First-principles data

Compound, Symmetry, System, Theory, Remark, Result
third transition state in the aqueous cleavage of the Si-N bond of Si(NHSiH3)(NH2)2-NHSiH3 (a cluster model of silicon nitride) by F⁻, -, "3 further explicit waters, etchant at 1 mol/L, associative path; at this point: Si-N breaks", ωB97M-V/SMD//B3LYP-D4, -, Si-N WBO (bond to leaving group) 0.17; IAO partial charge of the central Si 1.80 e; IAO-derived partial atomic charge on the N being displaced -1.00 e
SiClN(C(CH₃)(NCH(CH₃)₂))(CH(CH₃)₂)* decomposition to SiCl* and iPr-amd* on NiSi(111) with Ni/Si termination, -, "iPr-amd: N,N'-diisopropylacetamidinate", harmonic transition-state theory on RPBE//rev-vdW-DF2, -, "common logarithm of the rate constant of the back reaction in s⁻¹ per site, at 300 °C and unit coverages 0.6"
cubic yttrium(III) oxide, #206, O-site C, DD-RSH-CAM, -, "shortest C–Y bond length, q = -1 2.31 Å; C off-site displacement, q = -1 0.11 Å; shortest C–Y bond length, q = -2 2.23 Å; C off-site displacement, q = -2 0.11 Å"
α-quartz SiO2, P3221, "interstitial Cu, net spin 1 μB at charge 0 and 0 μB at charge -1, in a metastable form at charge -1", DFT-HSE06, one charge is never the lowest (negative U), ΔQ (0/-1) 3.48 amu^½ Å; maximum atomic displacement between charge states 0 and -1 0.28 Å